Compound, System, Functional, Remark, Result
"B at the Mo/TiN coincidence phase boundary, (110) plane of Mo against the N-terminated (111) plane of TiN", "0.98 nm² of interface per solute atom, surface cell ratio 14:13, relative rotation 0.8°, residual TiN strain 0.2% / -2.7%", r²SCAN, "not checked against measurements; an idealized interface, with no sites tried inside the TiN; the fracture surfaces are metastable", "free-surface segregation energy (interstitial, bulk Mo reference, solute on the TiN fracture face, negative = binding) -4.05 eV"
N at the Σ19 (116)[1-10] symmetric tilt grain boundary in bcc Mo, one solute atom per 0.61 nm², r²SCAN, not checked against measurements, "free surface segregation energy E_seg (bulk Mo interstitial reference, most stable site on either fracture surface, exothermic negative) -3.08 eV"